First-principles data

compound; space group; case; method; result
TaRuGe; P-6m2; (11-20) surface, 6.4 Å film; HSE06; calculated band gap 0.00 eV
Cs3H2F; Immm, No. 71; -; PET-MAD-S 1.6+D3(BJ) (machine-learned potential); "shear modulus (Hill average) 8.14 GPa; Young's modulus (Hill average) 20.30 GPa; Poisson's ratio (Hill average) 0.246; longitudinal speed of sound in a polycrystal 2.472 km/s; transverse speed of sound in a polycrystal 1.434 km/s; elastic Debye temperature 153.6 K"
rhombohedral chromium sesquiselenide; -; Co(Cr) (site 2 of 3), dopant: Co, 25%; PBEsol; "density of states within about 0.4 eV of the Fermi level 0.570 states/eV per atom; spin polarisation near the Fermi level 41.13 %; net spin moment of the cell 9.027 μB; largest spin moment on one atom 2.777 μB"
lithium indium aluminum selenide Li2InAlSe4; I-42m, No. 121; Ti(In), substitution level 1/4; r2SCAN; "net spin moment of the cell 1 μB; largest spin moment on one atom 0.882 μB"